First-principles data

With WC, we obtain for antifluorite K2ReCl6 (Fm-3m) (remark: not the ground state) a net magnetization of 0.3 μB/atom.